First-principles data

| Compound | Symmetry | Case | Method | Hole transport effective mass m*_σ from HSE06 bands [m_0] |
|---|---|---|---|---|
| tetragonal BeHgSe2 | I-42d | - | a thermal average over PBEsol's bands (fitted to HSE06's, with spin-orbit coupling) | 0.693 |
| CuMg2AlSe4 | I-4 | carriers: holes | a thermal average over PBEsol's bands (fitted to HSE06's, with spin-orbit coupling) | 1.378 |
| rhombohedral Au3Cs3P2 | R-3m | - | a thermal average over PBEsol's bands (fitted to HSE06's, with spin-orbit coupling) | 0.899 |
| rhombohedral WS2 | R3m | - | a thermal average over PBEsol's bands (fitted to HSE06's) | 0.542 |
| rhombohedral Au3Rb3P2 | R-3m | - | a thermal average over PBEsol's bands (fitted to HSE06's, with spin-orbit coupling) | 0.848 |
| trigonal Mg2BaP2 | P-3m1 | - | a thermal average over PBEsol's bands (fitted to HSE06's, with spin-orbit coupling) | 0.728 |
| trigonal AlGaAg2O4 | P-3m1 | - | a thermal average over PBEsol's bands (fitted to HSE06's) | 2.064 |
| cubic CaZrF6 | Fm-3m | - | a thermal average over PBEsol's bands (fitted to HSE06's, with spin-orbit coupling) | 5.751 |
| orthorhombic SnCaBa | Pnma | - | a thermal average over PBEsol's bands (fitted to HSE06's, with spin-orbit coupling) | 0.723 |
| chalcopyrite BeSiP2 | - | - | a thermal average over PBEsol's bands (fitted to HSE06's, with spin-orbit coupling) | 0.490 |
| MgCd2S3 | Cmc21 | - | a thermal average over PBEsol's bands (fitted to HSE06's, with spin-orbit coupling) | 1.599 |
| Ag2InAlO4 | P-3m1 | - | a thermal average over PBEsol's bands (fitted to HSE06's) | 1.816 |
| tetragonal MgKP | P4/nmm | - | a thermal average over PBEsol's bands (fitted to HSE06's, with spin-orbit coupling) | 1.067 |
| zinc-blende ZnS | - | - | a thermal average over PBEsol's bands (fitted to HSE06's, with spin-orbit coupling) | 0.876 |
| RbMg4As2P | P4/mmm | - | a thermal average over PBEsol's bands (fitted to HSE06's, with spin-orbit coupling) | 0.937 |
| tetragonal ZnCdSe2 | P-4m2 | - | a thermal average over PBEsol's bands (fitted to HSE06's, with spin-orbit coupling) | 0.715 |